Computed values

At the r²SCAN+U level, LaBiNi<sub>2</sub>O<sub>6</sub> in P2<sub>1</sub>/m shows a density ρ of 7.95 g cm⁻³ and a ΔE vs. competing phases of 39 meV/atom.